Task: estimate the r2SCAN+SOC result for Ge1 Pb5 Sn2 (space group R3m).
Answer: density of states within about 0.2 eV of the Fermi energy 0.188 states/eV per atom

Q: What does DFT-PBEsol give for P2 Si2 Ta1 Ti1 (space group P4mm)?
A: The electron-phonon resistivity at 300 K is 20.5 uOhm cm.

Q: What does r2SCAN+SOC give for Ca1 Cu1 La1 Zn1 (space group P3m1)?
A: The heat of formation is -0.13 eV atom⁻¹.

Q: What does DFT-HSE06 give for Hf1 Nb3 S6 (space group R-3)?
A: The density ρ is 5.101 g/cc, the ⟨dNN⟩ is 2.436 Å, the unit-cell parameter a is 9.269 Å, the unit cell dimension c is 17.05 Å and the mean distance between the S site and its first-shell neighbors is 2.519 Å.